Within HSE06+D3, an ultrathin sheet of MoS6WZr [Cm] (layer number N = 1) is found to have a cleavage energy of 0.32 J/m^2.